DFT results

[r2SCAN] La5In2Ga (Pbam): ε_2 at 3 eV excluding the intraband (Drude) term = 10, ε_2 at 5 eV excluding the intraband (Drude) term = 5.3
[r2SCAN] Cr2Ni9Rh (P4/mmm): ε_2 at 0.5 eV excluding the intraband (Drude) term = 102, ε_2 at 0.75 eV excluding the intraband (Drude) term = 70, ε_2 at 1 eV excluding the intraband (Drude) term = 62, ε_2 at 1.25 eV excluding the intraband (Drude) term = 49, ε_2 at 1.5 eV excluding the intraband (Drude) term = 37, ε_2 at 2 eV excluding the intraband (Drude) term = 24
[r2SCAN] MgRu2Zn (P4mm, no. 99): ε_2 at 3 eV excluding the intraband (Drude) term = 29, ε_2 at 5 eV excluding the intraband (Drude) term = 8.4
[r2SCAN] TbPt2In (P6_3/mmc, no. 194): ε_2 at 3 eV excluding the intraband (Drude) term = 10, ε_2 at 5 eV excluding the intraband (Drude) term = 8.0
[r2SCAN] AlTa7N8 (Fm-3m, no. 225): ε_2 at 3 eV excluding the intraband (Drude) term = 5.6, ε_2 at 5 eV excluding the intraband (Drude) term = 3.8
[r2SCAN] WCrIr6 (P-6m2, no. 187): ε_2 at 0.5 eV excluding the intraband (Drude) term = 88, ε_2 at 0.75 eV excluding the intraband (Drude) term = 48, ε_2 at 1 eV excluding the intraband (Drude) term = 36, ε_2 at 1.25 eV excluding the intraband (Drude) term = 33, ε_2 at 1.5 eV excluding the intraband (Drude) term = 33, ε_2 at 2 eV excluding the intraband (Drude) term = 35
[r2SCAN+rVV10] K2AgCl3F (Immm, no. 71): ε_2 at 0.5 eV excluding the intraband (Drude) term = 12, ε_2 at 0.75 eV excluding the intraband (Drude) term = 9.1, ε_2 at 1 eV excluding the intraband (Drude) term = 1.7, ε_2 at 1.25 eV excluding the intraband (Drude) term = 0.52, ε_2 at 1.5 eV excluding the intraband (Drude) term = 0.35, ε_2 at 2 eV excluding the intraband (Drude) term = 1.5
[r2SCAN] HfTiNi2Cu2Al2 (P-4m2, no. 115): ε_2 at 0.5 eV excluding the intraband (Drude) term = 13, ε_2 at 0.75 eV excluding the intraband (Drude) term = 44, ε_2 at 1 eV excluding the intraband (Drude) term = 45, ε_2 at 1.25 eV excluding the intraband (Drude) term = 32, ε_2 at 1.5 eV excluding the intraband (Drude) term = 22, ε_2 at 2 eV excluding the intraband (Drude) term = 12